According to B2GP-PLYP-D3(BJ)//ωB97X-D3(BJ), the gas-phase dissociative ionization e⁻ + MgH(OiPr) → MgH⁺ + OiPr + 2 e⁻ (remark: not checked against measurements) has a thermochemical threshold at 0 K of 11.22 eV.
At the ωB97M-V//ωB97X-D3(BJ) level, electron-impact ion-pair formation from gas-phase GaCl$_{2}$(OCH$_{2}$CF$_{3}$) yielding GaCl$_{2}$⁻ and rearranged OCH$_{2}$CF$_{3}$⁺ (remark: not checked against measurements) shows a thermochemical threshold at 0 K of 8.42 eV.
At the ωB97M-V//ωB97X-D3(BJ) level, ion-pair production in the gas phase (e + WOBr2 → WBr2⁺ + O⁻ + e) (remark: not checked against measurements; a ground state's spin is unsure) shows a thermochemical threshold at 0 K of 14.04 eV.
At the CCSD(T)//ωB97X-D3(BJ) level, the reaction OsBr(g) + e⁻ → Os⁺(g) + Br⁻(g) + e⁻ (remark: not checked against measurements; includes a large, rough spin-orbit shift) shows a thermochemical threshold at 0 K of 7.91 eV.
According to CCSD(T)//ωB97X-D3(BJ), F atom elimination from C$_{2}$F$_{3}$Cl upon gas-phase electron capture to leave the CF$_{2}$CCl⁻ anion (parent molecule: chlorotrifluoroethylene) (remark: not checked against measurements) has a thermochemical threshold at 0 K of 2.55 eV.
According to CCSD(T)//ωB97X-D3(BJ), the reaction CHF=CH(g) + e⁻ → C$_{2}$H$_{2}$⁺(g) + F(g) + 2e⁻ (parent molecule: 2-fluorovinyl radical) (remark: not checked against measurements) has a thermochemical threshold at 0 K of 13.21 eV.
According to ωB97M-V//ωB97X-D3(BJ), the gas-phase dissociative ionization e⁻ + Pt(OAc)2 → Pt(OAc)⁺ + OAc + 2 e⁻ (remark: not checked against measurements) has a thermochemical threshold at 0 K of 12.83 eV.
At the CCSD(T)//ωB97X-D3(BJ) level, the reaction SiClBr$_{3}$(g) + e⁻ → SiClBr$_{2}$⁺(g) + Br⁻(g) + e⁻ (remark: not checked against measurements) shows a thermochemical threshold at 0 K of 8.19 eV.
According to PBE0-D3(BJ)//ωB97X-D3(BJ), the gas-phase dissociative electron attachment e⁻ + MeNH2 → CH3⁻ + NH2 (parent molecule: methylamine) (remark: not checked against measurements) has a thermochemical threshold at 0 K of 3.57 eV.
At the B2GP-PLYP-D3(BJ)//ωB97X-D3(BJ) level, the gas-phase dissociative electron attachment e⁻ + InMe2(SH) → InMe(SH) + CH3⁻ (remark: not checked against measurements) shows a thermochemical threshold at 0 K of 2.65 eV.
At the r²SCAN-D4//ωB97X-D3(BJ) level, the gas-phase dissociative electron attachment e⁻ + Hf(NEtMe)3 → Hf(NEtMe)2 + NEtMe⁻ (remark: not checked against measurements) shows a thermochemical threshold at 0 K of 3.57 eV.
At the PBE0-D3(BJ)//ωB97X-D3(BJ) level, the gas-phase ion-pair formation e⁻ + Ti(iPr)Cl3 → TiCl3⁻ + iPr⁺ + e⁻ (remark: not checked against measurements) shows a thermochemical threshold at 0 K of 7.26 eV.
At the PBE0-D3(BJ)//ωB97X-D3(BJ) level, the gas-phase dissociative electron attachment e⁻ + Cr(acac)3 → Cr(acac)2 + acac⁻ (acac: acetylacetonato) (remark: not checked against measurements) shows a thermochemical threshold at 0 K of 0.51 eV.
According to ωB97M-V//ωB97X-D3(BJ), the reaction C$_{2}$F$_{5}$I(g) + e⁻ → CF$_{3}$CFI⁺(g) + F⁻(g) + e⁻ (parent molecule: pentafluoroiodoethane) (remark: not checked against measurements) has a thermochemical threshold at 0 K of 10.13 eV.
According to B2GP-PLYP-D3(BJ)//ωB97X-D3(BJ), the gas-phase dissociative electron attachment e⁻ + WCpH → WCp⁻ + H (remark: not checked against measurements; a ground state's spin is unsure; spin-contaminated) has a thermochemical threshold at 0 K of 2.81 eV.
At the ωB97M-V//ωB97X-D3(BJ) level, the gas-phase ion-pair formation e⁻ + Rh(MeCp)(cod) → Rh(MeCp)⁻ + cod⁺ + e⁻ (cod: 1,5-cyclooctadiene) (remark: not checked against measurements; the double hybrid and the other functionals disagree) shows a thermochemical threshold at 0 K of 11.49 eV.
According to PBE0-D3(BJ)//ωB97X-D3(BJ), the gas-phase dissociative ionization e⁻ + Ru(CO)3(tBu-dad) → Ru(CO)2(tBu-dad)⁺ + CO + 2 e⁻ (tBu-dad: 1,4-di-tert-butyl-1,4-diazabutadiene) (remark: not checked against measurements) has a thermochemical threshold at 0 K of 7.37 eV.
According to CCSD(T)//ωB97X-D3(BJ), the gas-phase dissociative ionization e⁻ + PH2Cl → PH2 + Cl⁺ + 2 e⁻ (remark: not checked against measurements) has a thermochemical threshold at 0 K of 16.15 eV.
At the ωB97M-V//ωB97X-D3(BJ) level, the gas-phase dissociative electron attachment e⁻ + MoCpBr2 → MoBr2⁻ + Cp (remark: not checked against measurements) shows a thermochemical threshold at 0 K of 1.26 eV.
At the B2GP-PLYP-D3(BJ)//ωB97X-D3(BJ) level, the gas-phase dissociative electron attachment e⁻ + GeCl3(acac) → GeCl3 + acac⁻ (acac: acetylacetonato) (remark: not checked against measurements) shows a thermochemical threshold at 0 K of 0.34 eV.
At the CCSD(T)//ωB97X-D3(BJ) level, the gas-phase dissociative ionization e⁻ + GaCl3(C2H4) → GaCl3 + C2H4⁺ + 2 e⁻ (remark: not checked against measurements) shows a thermochemical threshold at 0 K of 10.90 eV.
At the B2GP-PLYP-D3(BJ)//ωB97X-D3(BJ) level, the gas-phase ion-pair formation e⁻ + ReO(NMe2) → Re(NMe2)⁺ + O⁻ + e⁻ (remark: not checked against measurements; a ground state's spin is unsure) shows a thermochemical threshold at 0 K of 12.51 eV.
At the r²SCAN-D4//ωB97X-D3(BJ) level, the gas-phase dissociative electron attachment e⁻ + SiMe2(nPr) → SiMe2⁻ + nPr (remark: not checked against measurements) shows a thermochemical threshold at 0 K of 1.95 eV.
At the r²SCAN-D4//ωB97X-D3(BJ) level, the gas-phase dissociative electron attachment e⁻ + AlF3(SMe2) → AlF2(SMe2) + F⁻ (remark: not checked against measurements) shows a thermochemical threshold at 0 K of 3.59 eV.